DFT results

formula	symmetry	case	theory	result
TiMoN	I4₁md	(110) face, 4.4 Å film	DFT (PBEsol)	mean distance to the closest neighbouring atom 1.949 Å; geometric slab thickness excluding atomic radii 2.961 Å; min. internuclear distance 1.874 Å
W₃Mo	Immm	(010) face, 6.7 Å film	DFT (PBEsol)	mean distance to the closest neighbouring atom 2.666 Å; geometric slab thickness excluding atomic radii 4.307 Å; min. internuclear distance 2.664 Å
In5P4As	R3m	(11-20) surface, 6.4 Å film	DFT (PBE)	mean distance to the closest neighbouring atom 2.571 Å; geometric slab thickness excluding atomic radii 4.929 Å; min. internuclear distance 2.539 Å
B2 RuSi	-	(110) face, 10.2 Å film	DFT-LDA	mean distance to the closest neighbouring atom 2.456 Å; geometric slab thickness excluding atomic radii 8.259 Å; min. internuclear distance 2.407 Å
Fe3Co2	R-3m	(0001) surface, 8.2 Å film	DFT (PBE)	mean distance to the closest neighbouring atom 2.363 Å; geometric slab thickness excluding atomic radii 7.005 Å; min. internuclear distance 2.278 Å
LaSbOSe₂	P4/nmm	(100) face, 4.1 Å film	DFT (PBE)	mean distance to the closest neighbouring atom 2.468 Å; geometric slab thickness excluding atomic radii 4.063 Å; min. internuclear distance 2.302 Å
PdIn	Pm-3m	(110) face, 11.5 Å film	DFT (PBEsol)	mean distance to the closest neighbouring atom 2.753 Å; geometric slab thickness excluding atomic radii 9.467 Å; min. internuclear distance 2.702 Å
t-Te	-	(0001) face, 11.9 Å film	DFT (PBEsol)	mean distance to the closest neighbouring atom 3.049 Å; geometric slab thickness excluding atomic radii 9.500 Å; min. internuclear distance 3.047 Å
InGaP2	P3m1	(11-20) surface, 8.1 Å film	DFT (PBE)	mean distance to the closest neighbouring atom 2.405 Å; geometric slab thickness excluding atomic radii 6.735 Å; min. internuclear distance 2.326 Å
Al₄P₃As	Cm	(010) face, 5.9 Å film	DFT (PBEsol)	mean distance to the closest neighbouring atom 2.358 Å; geometric slab thickness excluding atomic radii 4.478 Å; min. internuclear distance 2.324 Å
Ti₂SiGe	C2/m	(100) face, 8.7 Å film	DFT (PBEsol)	mean distance to the closest neighbouring atom 2.609 Å; geometric slab thickness excluding atomic radii 6.707 Å; min. internuclear distance 2.594 Å
MgGeO₃	C2/m	(001) face, 17.8 Å film	DFT (PBE)	mean distance to the closest neighbouring atom 1.882 Å; geometric slab thickness excluding atomic radii 16.26 Å
ZrN	-	(10-10) surface slab, about 8 Å thick, with P for the outermost N	DFT (PBEsol)	mean distance to the closest neighbouring atom 2.315 Å; geometric thickness (center to center of the outermost atoms) 8.424 Å; distance from a substituted site to the nearest host atom in the film 2.606 Å
TiSiC₂	P6₃mc	(11-20) face, 8.1 Å film	DFT (PBE)	mean distance to the closest neighbouring atom 1.889 Å; geometric slab thickness excluding atomic radii 6.718 Å; min. internuclear distance 1.801 Å
CdHfO₃	R3c	(11-20) face, 5.5 Å film	DFT (PBEsol)	mean distance to the closest neighbouring atom 2.022 Å; geometric slab thickness excluding atomic radii 4.683 Å; min. internuclear distance 1.943 Å
Ta2W2Mo3	C2/m	(110) surface, 4.4 Å film	r2SCAN meta-GGA	mean distance to the closest neighbouring atom 2.520 Å; geometric slab thickness excluding atomic radii 3.028 Å; min. internuclear distance 2.460 Å
MoSiC₂	R3m	(11-20) face, 6.2 Å film	DFT (PBE)	mean distance to the closest neighbouring atom 1.883 Å; geometric slab thickness excluding atomic radii 4.846 Å; min. internuclear distance 1.811 Å
LuLaTe6	Amm2	sheet, 2 layers	PBE+D3(BJ)	mean distance to the closest neighbouring atom 3.110 Å; geometric thickness (center to center of the outermost atoms) 21.98 Å; avg. interlayer spacing 12.78 Å
Cd₂ZnCl₆	C2/m	2D sheet, 1 layer	PBE+D3(BJ)	mean distance to the closest neighbouring atom 2.552 Å; geometric thickness (center to center of the outermost atoms) 2.985 Å; unit cell dimension a 3.744 Å; unit-cell parameter b 19.55 Å
Zr₃CN₂	Immm	(010) face, 9.3 Å film	DFT (PBE)	mean distance to the closest neighbouring atom 2.218 Å; geometric slab thickness excluding atomic radii 7.024 Å; min. internuclear distance 2.120 Å
SiO2	Cc	(010) surface, 4.4 Å film	DFT (PBE)	mean distance to the closest neighbouring atom 1.640 Å; geometric slab thickness excluding atomic radii 2.280 Å; min. internuclear distance 1.620 Å
Pb₂SSe	R3m	(11-20) face, 8.4 Å film	DFT-LDA	mean distance to the closest neighbouring atom 2.743 Å; geometric slab thickness excluding atomic radii 6.242 Å; min. internuclear distance 2.711 Å
Nb₂CO	P-6m2	(11-20) face, 4.5 Å film	DFT (PBE)	mean distance to the closest neighbouring atom 2.131 Å; geometric slab thickness excluding atomic radii 2.796 Å; min. internuclear distance 2.074 Å
NbMo	Cmmm	(010) face, 18.2 Å film	DFT (PBEsol)	mean distance to the closest neighbouring atom 2.727 Å; geometric slab thickness excluding atomic radii 15.92 Å; min. internuclear distance 2.655 Å
MgZnO2	P4/mmm	(110) surface, 10.7 Å film	DFT (PBE)	mean distance to the closest neighbouring atom 2.136 Å; geometric slab thickness excluding atomic radii 8.727 Å; min. internuclear distance 2.106 Å
CoNiSi₂	P2₁	(001) face, 8.9 Å film	DFT (PBEsol)	mean distance to the closest neighbouring atom 2.291 Å; geometric slab thickness excluding atomic radii 7.363 Å; min. internuclear distance 2.264 Å
MoFe₂B₄	Immm	(001) face, 6.3 Å film	DFT (PBEsol)	mean distance to the closest neighbouring atom 1.937 Å; geometric slab thickness excluding atomic radii 4.551 Å; min. internuclear distance 1.792 Å
NiSi2	-	(111) film, about 9 Å thick, with Cu for the outermost Si	DFT (PBEsol)	mean distance to the closest neighbouring atom 2.242 Å; geometric thickness (center to center of the outermost atoms) 7.269 Å; distance from a substituted site to the nearest host atom in the film 2.326 Å
RuRh	R-3m	(11-20) face, 8.1 Å film	DFT (PBE)	mean distance to the closest neighbouring atom 2.571 Å; geometric slab thickness excluding atomic radii 6.593 Å; min. internuclear distance 2.529 Å
HfZrN₂	C2/m	(010) face, 6.5 Å film	DFT (PBE)	mean distance to the closest neighbouring atom 2.155 Å; geometric slab thickness excluding atomic radii 4.672 Å; min. internuclear distance 2.116 Å
Hf4ZnSn	C2/m	(010) surface, 7.3 Å film	DFT (PBEsol)	mean distance to the closest neighbouring atom 2.868 Å; geometric slab thickness excluding atomic radii 5.841 Å; min. internuclear distance 2.806 Å
TlBS3	P21/c	(010) surface, 5.9 Å film	r2SCAN meta-GGA	mean distance to the closest neighbouring atom 2.147 Å; geometric slab thickness excluding atomic radii 3.692 Å; min. internuclear distance 1.904 Å